DFT results

According to rev-vdW-DF2 with spin-orbit coupling, an untwisted (0°) bilayer of CdCl2 atop ZrSe2 with the bottom-to-top stacking sequence AbC BcA (sites lettered from the bottom, anions in capitals, strained to a common lattice) (remark: not checked against measurements) has a VB edge position at Γ relative to E_vac on the upper side of -5.611 eV, a fraction of the VBM state localized on layer 1 from the bottom of 100 %, a fraction of the VBM state localized on layer 2 from the bottom of 0.00 %, a M-valley conduction band edge Ec relative to the vacuum level on the upper side of -5.293 eV, a wavefunction weight on layer 1 from the bottom at the conduction band edge Ec of 100 % and a wavefunction weight on layer 2 from the bottom at the conduction band edge Ec of 0.00 %.

At the r2SCAN+rVV10 level, PtSSe stacked AbC BaC on a ZrS2 layer, its Se side down and S side up (Se-Pt-S) (sites lettered from the bottom, anions in capitals, strained to a common lattice) (remark: not checked against measurements) shows a VBM relative to the vacuum level above (at 0.41 of the way from Γ to K) of -6.658 eV, a fraction of the VBM state localized on layer 1 from the bottom of 2 %, a fraction of the VBM state localized on layer 2 from the bottom of 98 %, a M-valley conduction band edge Ec relative to the vacuum level on the upper side of -6.146 eV, a wavefunction weight on layer 1 from the bottom at the conduction band edge Ec of 99 % and a wavefunction weight on layer 2 from the bottom at the conduction band edge Ec of 1 %.